MnTiSb in Pnma / DFT (r2SCAN) (remark: doubtful) / density of states N(E) averaged over approximately EF ± 0.4 eV: 0.473 states/eV per atom / spin polarisation in the vicinity of the Fermi level: -47.30 % / maximum spin magnetic moment on a single atom: 3.527 μ_B
NbAu2 in P6/mmm, In substituting for Au, 1 in 18 / AM05 / density of states N(E) averaged over approximately EF ± 0.4 eV: 0.578 states/eV per atom
Co2Sr6C6P5N in Pm / r2SCAN+rVV10 (remark: doubtful) / hole effective mass (harmonic mean over directions): 1.230 m_e
Co4Fe3Ge2 in P-3m1, Ga at the Ge position, substitution level 1/8 / PBEsol+DMFT / maximum PM-phase persistent d-shell moment: 2.551 μ_B / largest instantaneous d-shell moment m_inst: 2.747 μ_B